compound; space group; case; theory; computed VBM–CBM gap [eV]
hexagonal C2 Hg1 Pb1 Ti4; P6̄m2; (112̄0) surface, 6.3 Å film; r²SCAN; 0.00